Simulation summary

thorite (thorium orthosilicate), neutral O-site vacancy, calculated in a cell of 36 atoms by r2SCAN meta-GGA → avg. 1NN radial relaxation around the defect (+ outward, − inward) -0.178 angstrom, maximum atomic displacement in the host lattice 0.185 angstrom
wurtzite AlN (P63mc), neutral Al vacancy, 36-atom cell by DFT (PBEsol) → avg. 1NN radial relaxation around the defect (+ outward, − inward) 0.189 angstrom, maximum atomic displacement in the host lattice 0.212 angstrom
ferrous sulfide (P4/nmm), neutral S-site vacancy, calculated in a cell of 32 atoms by PBE+D3(BJ) → avg. 1NN radial relaxation around the defect (+ outward, − inward) -0.052 angstrom, maximum atomic displacement in the host lattice 0.070 angstrom
ordered In₀.₂Ga₀.₄Al₀.₄As (Imm2), neutral Al-site vacancy (site 2 of 2), calculated in a cell of 30 atoms by DFT-LDA → avg. 1NN radial relaxation around the defect (+ outward, − inward) -0.268 angstrom, maximum atomic displacement in the host lattice 0.357 angstrom
TiSi₄C₅ (R3m), neutral Ti antisite on the Si site (site 2 of 4), calculated in a cell of 40 atoms by DFT (PBEsol) → avg. 1NN radial relaxation around the defect (+ outward, − inward) 0.093 angstrom, maximum atomic displacement in the host lattice 0.105 angstrom
Li2GaAlTe4 (I-4), neutral Li-on-Ga antisite, 32-atom cell by DFT (PBE) → avg. 1NN radial relaxation around the defect (+ outward, − inward) 0.088 angstrom, maximum atomic displacement in the host lattice 0.124 angstrom
CuAu-ordered AlGaAs2 (P-4m2), neutral As-on-Ga antisite, 32-atom cell by DFT (PBE) → avg. 1NN radial relaxation around the defect (+ outward, − inward) 0.129 angstrom, maximum atomic displacement in the host lattice 0.129 angstrom
Cd2SSe (P4/mmm), neutral Se-on-S antisite, 32-atom cell by DFT (PBEsol) → avg. 1NN radial relaxation around the defect (+ outward, − inward) 0.058 angstrom, maximum atomic displacement in the host lattice 0.062 angstrom